LaPtAu₂ (#139) was studied in r²SCAN+SOC, where its mean density of states in a window of roughly ±0.2 eV centred on EF equals 0.422 states/eV per atom and its average vF equals 4.938 10⁵ m/s.